Simulation summary

formula & space group & method & remark & excess enthalpy over a mechanical mixture of Pm TaNbN$_{2}$ and Pm TaNbC$_{2}$ [meV/atom] \\
\hline
ordered Ta$_{1.5}$Nb$_{1.5}$C$_{2}$N & Pm, monoclinic & MACE-MPA-0 (machine-learned potential) & doubtful: the cell and its end members may not have kept one structure & -11.29 \\
Ta$_{3}$Nb$_{3}$C$_{5}$N & Pm, monoclinic & MACE-MPA-0 (machine-learned potential) & doubtful: the cells may differ in a second way, such as a distortion that only some of them made, so their differences needn't come from the stated change & -6.939 \\